Simulation summary

1. Ag2ZnGeSe2Te2 (C2): TASK effective mass of electrons 0.10 m_e
2. LiRbKSb (F-43m): HSE06 hybrid DFT V/N 37 Å³/atom
3. AgAl7 (P2/m): EAM (force field) (remark: without LO-TO splitting) ω_max(Γ) 298 cm-1
4. Ag2Zn2In2Te3Se3 (P1): HISS (remark: doubtful) hole eff. mass (directional harmonic avg.) 0.286 m_e
5. Ti4Te3Se (C2): DFT-LDA (remark: doubtful: it includes the strain energy of another functional's geometry) ΔE_f -0.8 eV/atom
6. CuAlO2 (I-42d): HSE06 hybrid DFT lowest zone-center optical phonon frequency (negative if imaginary) 35.02 cm-1
7. ZnCu2 (Fd-3m): r2SCAN meta-GGA mass density 8.303 g cm⁻³, mean nearest-neighbour (NN) spacing 2.525 Å, lattice parameter along the a axis 6.753 Å, avg. NN distance at the Zn site (16 neighbors) 2.831 Å
8. Ti6IrBi (Pm-3), +1.5% biaxial strain in the (001) plane, other dimensions held: DFT (PBEsol) DOS near E_F (about ±0.2 eV) 1.129 states/eV per atom, strain energy per atom 7.607 meV per atom, direction-averaged in-plane stress σ_ip (positive for tension) 4.684 GPa